Formula & Space group & System & Functional & Remark & Result \\
\hline
Y5Ni2Bi & No. 140 & -1.2% biaxial strain in the (001) plane & DFT-PBEsol & doubtful: the average over energy may be far from the value at the Fermi level itself, and can even change the other way & density of states within about 0.4 eV of the Fermi level 1.036 states/eV per atom \\
AuInSn & No. 38 & - & DFT (LDA) & - & density of states within about 0.4 eV of the Fermi level 0.391 states/eV per atom \\
W3MoSe2Te6 & No. 6 & -3% biaxial strain in the (001) plane & r2SCAN+D3(BJ) & - & density of states within about 0.4 eV of the Fermi level 0.232 states/eV per atom; energy relative to the unstrained cell 27.59 meV/atom; mean in-plane stress, positive in tension -6.295 GPa \\
Ru2CoNiSi8 & No. 10 & - & r2SCAN+rVV10 & - & density of states within about 0.4 eV of the Fermi level 0.364 states/eV per atom \\
ordered TiGe0.5Si1.5 & No. 13 & +1% biaxial strain in the (001) plane & DFT-PBE & - & density of states within about 0.4 eV of the Fermi level 0.369 states/eV per atom \\
Pb3C2Ge & No. 156 & at 2 GPa & DFT-r2SCAN & - & density of states within about 0.4 eV of the Fermi level 0.201 states/eV per atom \\
Cd3Sn2MgO6 & No. 99 & - & optB88-vdW & doubtful: the average over energy may be far from the value at the Fermi level itself, and can even change the other way & density of states within about 0.4 eV of the Fermi level 0.073 states/eV per atom \\
PdSeS & No. 29 & +2% biaxial strain in the (001) plane & DFT-PBE & doubtful & density of states within about 0.4 eV of the Fermi level 0.316 states/eV per atom \\
W2Mn3Si & P63/mmc & -3.6% uniaxial strain along [0001] & DFT-PBEsol & - & density of states within about 0.4 eV of the Fermi level 1.078 states/eV per atom; spin polarisation near the Fermi level 22.57 %; largest spin moment on one atom 1.165 μB; energy relative to the unstrained cell 22.62 meV/atom; uniaxial stress, positive in tension -16.40 GPa \\
WS3 & No. 191 & at 2 GPa & GFN1-xTB (tight binding) & - & density of states within about 0.4 eV of the Fermi level 0.296 states/eV per atom \\
WNb2VO8 & No. 6 & - & DFT-PBEsol & - & density of states within about 0.4 eV of the Fermi level 0.470 states/eV per atom; spin polarisation near the Fermi level 20.93 %; largest spin moment on one atom 1.209 μB \\
Co5Ni2SiGe3 & P-6m2 & - & DFT-r2SCAN & - & density of states within about 0.4 eV of the Fermi level 0.661 states/eV per atom; spin polarisation near the Fermi level -31.16 %; largest spin moment on one atom 1.288 μB \\
Co2ZnSn & No. 123 & no spin & DFT-PBE & - & density of states within about 0.4 eV of the Fermi level 0.757 states/eV per atom; energy relative to the ferromagnetic start 5.95 meV per Co atom \\
MoC2 & P63/mmc & on the lattice of MoB2 & DFT-r2SCAN & - & density of states within about 0.4 eV of the Fermi level 0.492 states/eV per atom \\
WMoSi2C4 & P3m1 & P3m1 order with 40% unlike pairs & WC & - & density of states within about 0.4 eV of the Fermi level 0.415 states/eV per atom \\
Sn3Pb3C4Ge2 & No. 156 & - & DFT-PBE & - & density of states within about 0.4 eV of the Fermi level 0.216 states/eV per atom \\
TiZn2 & P63/mmc & - & TPSS & - & density of states within about 0.4 eV of the Fermi level 0.659 states/eV per atom; spin polarisation near the Fermi level -13.31 %; largest spin moment on one atom 0.957 μB \\
Hf2TiNbO8 & Cm & - & r2SCAN+rVV10 & doubtful & density of states within about 0.4 eV of the Fermi level 0.244 states/eV per atom; spin polarisation near the Fermi level 42.30 % \\
CoAg2Al2 & R-3m & spins alternating (11-20) planes & LAK & - & density of states within about 0.4 eV of the Fermi level 0.362 states/eV per atom; largest spin moment on one atom 1.284 μB \\
W2Ta2SSe7 & No. 156 & - & revPBE & - & density of states within about 0.4 eV of the Fermi level 0.359 states/eV per atom \\
orthorhombic AgF2 & - & -3% uniaxial strain along [100] & DFT (LDA) & - & density of states within about 0.4 eV of the Fermi level 0.588 states/eV per atom \\
VCoSi & No. 62 & +3% biaxial strain in the (001) plane & DFT (LDA) & doubtful: the average over energy may be far from the value at the Fermi level itself, and can even change the other way & density of states within about 0.4 eV of the Fermi level 0.811 states/eV per atom \\
WVO4 & No. 31 & +3% biaxial strain in the (010) plane & rSCAN & - & density of states within about 0.4 eV of the Fermi level 0.371 states/eV per atom; spin polarisation near the Fermi level 51.14 %; largest spin moment on one atom 1.733 μB \\
hexagonal Ta5Si3 & No. 193 & - & DFT-PBEsol & - & density of states within about 0.4 eV of the Fermi level 0.618 states/eV per atom; energy relative to the Fmmm structure 111.7 meV/atom \\